Computed values

| Formula | Symmetry | Case | Functional | Energy difference ΔE with respect to the unstrained lattice [meV per atom] | Uniaxial stress σ (positive in tension) [GPa] |
|---|---|---|---|---|---|
| monoclinic Sn₃Ge₂Si₇ | Cm | +2.4% uniaxial strain along [001] | GFN1-xTB (tight binding) | 2.707 | 1.305 |
| GaAl4BP6 | Cm | +1% uniaxial strain along [010] | MACE-MPA-0 (machine-learned potential) | 0.671 | 1.108 |